Q: What does r2SCAN meta-GGA give for a (221) slab of Li₁₀BaLa₄Al₄SiO₂₀ in #8?
A: The surface energy γ is 1.3 J m-2.

Q: What does r2SCAN meta-GGA give for a (114) slab of SrZnPF in #129?
A: The surface energy γ is 0.8 J m-2.

Q: What does r2SCAN meta-GGA give for a (112̄1) slab of Mg₃Pt₅Be in #189?
A: The surface energy γ is 1.6 J m-2.

Task: estimate the r2SCAN+rVV10 result for a (010) slab of Na₂Li₂Ru₇Ga₂Al₆ in #63.
Answer: surface energy γ 0.3 J m-2

Q: What does r2SCAN meta-GGA give for the (21-30) surface of ErIr2Al3 in P6/mmm?
A: The surface energy γ is 1.8 J m-2.

Q: What does r2SCAN meta-GGA give for a (201̄) slab of Mg₅PtV₁₂O₃₆ in #2?
A: The surface energy γ is 0.9 J m-2.

Q: What does r2SCAN meta-GGA give for a (013) slab of Li₂Ta₅Ru₃Ir₃Al₂Sn₃ in #44 (remark: may be polar)?
A: The surface energy γ is 2.2 J m-2.

Task: estimate the r2SCAN meta-GGA result for a (203̄) slab of Mo₃Ni₂₀B₆ in #12 (without spin polarization).
Answer: surface energy γ 2.5 J m-2

Task: estimate the r2SCAN+rVV10 result for the (001) surface of Pt2GaAl in P21.
Answer: surface energy γ 1.7 J m-2

Task: estimate the r2SCAN+rVV10 result for a (0001) slab of Pt₅Ge in #164.
Answer: surface energy γ 1.7 J m-2

Task: estimate the r2SCAN meta-GGA result for a (022̄1) slab of Hf₂TaW₃ in #166.
Answer: surface energy γ 3.0 J m-2

Task: estimate the r2SCAN+rVV10 result for a (130) slab of Ba₄Sb₂Te in #9 (remark: may be polar).
Answer: surface energy γ 0.6 J m-2

Q: What does r2SCAN meta-GGA give for a (43̄1̄1) slab of Zr₆Ru₆OsAl in #148?
A: The surface energy γ is 2.6 J m-2.

Task: estimate the r2SCAN+U+rVV10 result for the (001) surface of Ni2Mo3O11 in P-1.
Answer: surface energy γ 0.5 J m-2

Task: estimate the r2SCAN meta-GGA result for a (010) slab of PZT 40/60 (Pb₅Zr₂Ti₃O₁₅) in #25.
Answer: surface energy γ 0.7 J m-2

Task: estimate the r2SCAN meta-GGA result for a (012) slab of TiBeSi in #62.
Answer: surface energy γ 2.2 J m-2

Task: estimate the r2SCAN meta-GGA result for a (114) slab of V₂Ru in #139.
Answer: surface energy γ 3.3 J m-2

Task: estimate the r2SCAN meta-GGA result for a (101̄0) slab of titanium silicon carbide MAX phase.
Answer: surface energy γ 2.1 J m-2

Task: estimate the r2SCAN meta-GGA result for a (210) slab of FeGa in #62.
Answer: surface energy γ 1.1 J m-2

Q: What does r2SCAN meta-GGA give for a (213̄0) slab of Zr₃WOs₃ in #148?
A: The surface energy γ is 2.6 J m-2.

Q: What does r2SCAN meta-GGA give for a (001) slab of Sc₂Zr₇N₁₀ in #63?
A: The surface energy γ is 1.5 J m-2.

Task: estimate the r2SCAN+rVV10 result for a (011) slab of SrY₂Al₂Ge₂Te₃ in #8.
Answer: surface energy γ 0.7 J m-2

Task: estimate the r2SCAN meta-GGA result for the (31-2) surface of MnFe5Si4 in C2/m.
Answer: surface energy γ 2.1 J m-2

Q: What does r2SCAN meta-GGA give for a (210) slab of Be₂Ge₂As₃P in #5?
A: The surface energy γ is 1.0 J m-2.

Q: What does r2SCAN meta-GGA give for a (202̄1) slab of Hf₂TaAlC₂ in #194?
A: The surface energy γ is 2.2 J m-2.

Task: estimate the r2SCAN+rVV10 result for the (100) surface of In7GaP8 in F-43m.
Answer: surface energy γ 1.1 J m-2

Q: What does DFT-LDA give for the (10-11) surface of Ca2Pd6Si in R-3m?
A: The surface energy γ is 1.5 J m-2.

Task: estimate the r2SCAN meta-GGA result for a (0001) slab of Rb₂BaSc₉Hf₆N₁₈ in #162.
Answer: surface energy γ 0.2 J m-2

Q: What does r2SCAN+rVV10 give for a (120) slab of GeTa₄Te₄ in #72?
A: The surface energy γ is 0.2 J m-2.

Task: estimate the r2SCAN+U result for a (101̄7) slab of NiAlCrGeO₆ in #146 (remark: may be polar).
Answer: surface energy γ 1.7 J m-2

Q: What does r2SCAN meta-GGA give for a (11̄1) slab of Cu₂Te₂Se in #2?
A: The surface energy γ is 0.2 J m-2.

Task: estimate the r2SCAN meta-GGA result for a (103) slab of ZrBi₂ in #62.
Answer: surface energy γ 0.7 J m-2